DFT results

## C2 I4 O2 Pt2 (C2/c), +1.6% biaxial strain in the (010) plane
r2SCAN+D3(BJ) results
energy relative to the unstrained cell: 0.540 meV/atom
mean in-plane stress, positive in tension: 0.183 GPa